Calculated properties

We ran PET-OMAD-S (machine-learned potential) on AlIn2PSb2 (Cm) (+1.6% (001) biaxial strain) and found that its strain energy is 3.470 meV atom⁻¹ and its average in-plane normal stress (+ tensile, − compressive) is 1.189 GPa.

We ran GGA-PBE on BaO6PbZr2 (I-42m) and found that its mass per unit volume is 7.000 g/cc, its average distance from each atom to its closest neighbor is 2.243 Å, its a-axis lattice constant is 5.911 Å, its unit-cell parameter c is 8.460 Å and its mean distance between the lead site and the 8 closest atoms is 2.826 Å.

We ran SevenNet-l3i5 (machine-learned potential) on Al2AuCuO4 (P-6m2) and found that its softest optical mode frequency at q = 0 (negative if unstable) is 67.96 1/cm.

When Ba2O6SnTi (P4/mmm) (in the Pb2TiSnO6 lattice) is calculated with SCAN, the calculated energy band gap is 2.3 eV.